Within r²SCAN+rVV10, OH adsorbed on GaN(0001), with H on three in four of the top Ga atoms (coverage 0.95 per nm², intact) (remark: a self-trapped state could be lower; the gap nearly closes, so it's sensitive to the cell and method; the slab has an unscreened polarization field; at best metastable, as a reacted form is lower in r2SCAN+rVV10; a bond of the surface opens) is found to have a slab deformation energy of 0.89 eV, an E_def(adsorbate) of 0.01 eV, a ΔE_int of the deformed adsorbate and slab of -2.85 eV, a dispersion component of the adsorption energy from the nonlocal correlation functional of -0.10 eV, a ΔZPVE upon adsorption of 0.12 eV and a highest-frequency harmonic mode of the adsorbate of 3835 cm⁻¹.